[DD-PBE0] O_i in amorphous InGaZnO4 generated with a cooling rate of 270 K/ps, at a site where it rests at charge 0 as a peroxide ion, with O bonded to Ga at 1.90 Å, Ga at 2.04 Å, and O bonded to In at 2.31 Å, Zn at 2.31 Å, In at 2.63 Å (remark: a learned potential made the glass; not checked against measurements, and a related check on crystals missed; a single hole may be bound too weakly; one site in one model): effective electron–electron correlation energy U = -1.28 eV